Simulation summary

When an ordered monolayer of the carboxylic acid C13H10O2 (R-COOH → RCOO* + H*, R = biphenyl-4-yl, H* on a surface anion) on clean rutile SnO2 (110) surface is calculated with optB88-vdW on rev-vdW-DF2 geometries (remark: this kind of calculation missed its lab check; sensitive to the slab's thickness; at one density or more, not every molecule is bonded to the surface; at one density or more, protons moved, so the layer isn't quite the equation's product), the packing density with the lowest energy per molecule (out of 2.33, 3.11 and 4.66) is 2.33 molecules/nm².
When an ordered monolayer of the amine C8H19N (R-NH2 → RNH2*, R = octyl) on bare WC(0001), ending in W is calculated with optB88-vdW on rev-vdW-DF2 geometries (remark: this kind of calculation missed its lab check), the packing density with the lowest energy per molecule (out of 3.9, 4.55 and 5.47) is 3.90 molecules/nm².
We ran r2SCAN+rVV10 on rev-vdW-DF2 geometries on an ordered monolayer of the carboxylic acid C9H18O2 (R-COOH → RCOO* + H*, R = octyl, H* on a surface anion) on clean rutile GeO2 (110) surface (remark: this kind of calculation missed its lab check; sensitive to the slab's thickness; at one density or more, protons moved, so the layer isn't quite the equation's product) and found that its packing density with the lowest energy per molecule (out of 2.8, 3.74 and 4.2) is 2.80 molecules/nm².
We ran BEEF-vdW on rev-vdW-DF2 geometries on an ordered monolayer of the carboxylic acid C19H38O2 (R-COOH → RCOO* + ½ H2, R = octadecyl) on bare Al(111) (remark: this kind of calculation missed its lab check) and found that its packing density with the lowest energy per molecule (out of 3.63, 4.15 and 4.84) is 3.63 molecules/nm².
We ran r2SCAN+rVV10 on rev-vdW-DF2 geometries on an ordered monolayer of the carboxylic acid C5H10O2 (R-COOH → RCOO* + ½ H2, R = butyl) on adsorbate-free ZrN(100) (remark: this kind of calculation missed its lab check) and found that its packing density with the lowest energy per molecule (out of 3.18, 3.82 and 4.77) is 3.18 molecules/nm².
We ran rev-vdW-DF2 on an ordered monolayer of the carboxylic acid C9H18O2 (R-COOH → RCOO* + ½ H2, R = octyl) on adsorbate-free RuAl(110) (remark: this kind of calculation missed its lab check; r2SCAN+rVV10's magnetism here may be an artefact) and found that its packing density with the lowest energy per molecule (out of 3.19, 3.99 and 5.32) is 5.32 molecules/nm².
We ran optB88-vdW on rev-vdW-DF2 geometries on an ordered monolayer of the thiol C10H5F17S (R-SH → RS* + H*, R = 1H,1H,2H,2H-perfluorodecyl, H* on a surface anion) on clean rutile TiO2 (110) surface (remark: this kind of calculation missed its lab check; sensitive to the slab's thickness; at one density or more, protons moved, so the layer isn't quite the equation's product) and found that its packing density with the lowest energy per molecule (out of 2.09, 2.61 and 3.49) is 2.09 molecules/nm².
We ran optB88-vdW on rev-vdW-DF2 geometries on an ordered monolayer of the amine C6H7N (R-NH2 → RNH2*, R = phenyl) on bare GaN(10-10) (remark: this kind of calculation missed its lab check; at one density or more, protons moved, so the layer isn't quite the equation's product) and found that its packing density with the lowest energy per molecule (out of 2.43, 3.04 and 4.06) is 3.04 molecules/nm².
When an ordered monolayer of the carboxylic acid C8H8O2 (R-COOH → RCOO* + ½ H2, R = benzyl) on bare W(110) is calculated with BEEF-vdW on rev-vdW-DF2 geometries (remark: this kind of calculation missed its lab check; at one density or more, a carboxylate has bent over, and binds through its carbon too), the packing density with the lowest energy per molecule (out of 3.54, 4.04 and 4.72) is 3.54 molecules/nm².
We ran r2SCAN+rVV10 on rev-vdW-DF2 geometries on an ordered monolayer of the phosphonic acid C10H6F17O3P (R-PO(OH)2 → RPO3H* + H*, R = 1H,1H,2H,2H-perfluorodecyl, H* on a surface anion) on adsorbate-free monoclinic ZrO2(001) surface (remark: this kind of calculation missed its lab check; at one density or more, protons moved, so the layer isn't quite the equation's product; at one density or more, includes a rearrangement of the surface; at one density or more, the reference surface relaxed to a lower form) and found that its packing density with the lowest energy per molecule (out of 1.86, 2.48 and 3.73) is 1.86 molecules/nm².
We ran optB88-vdW on rev-vdW-DF2 geometries on an ordered monolayer of the silanetriol C12H12O3Si (O-H* + R-Si(OH)3 → O-Si(OH)2R* + H2O, R = biphenyl-4-yl) on 4H-SiC(0001), with one OH on each top Si atom (remark: this kind of calculation missed its lab check; on the hexagonally stacked one of this polytype's two terraces; the silanes aren't cross-linked; at one density or more, a packing that reacted further is lower, so the layer may not last) and found that its packing density with the lowest energy per molecule (out of 3.49, 4.07 and 4.88) is 3.49 molecules/nm².
When an ordered monolayer of the sulfonic acid C8H18O3S (R-SO3H → RSO3* + ½ H2, R = octyl) on bare Au(111) is calculated with rev-vdW-DF2 (remark: this kind of calculation missed its lab check; without the herringbone reconstruction), the packing density with the lowest energy per molecule (out of 3.43, 3.92 and 4.58) is 4.58 molecules/nm².
We ran r2SCAN+rVV10 on rev-vdW-DF2 geometries on an ordered monolayer of the carboxylic acid C7HF5O2 (R-COOH → RCOO* + ½ H2, R = pentafluorophenyl) on bare NiAl(110) (remark: this kind of calculation missed its lab check) and found that its packing density with the lowest energy per molecule (out of 2.89, 3.46 and 4.33) is 4.33 molecules/nm².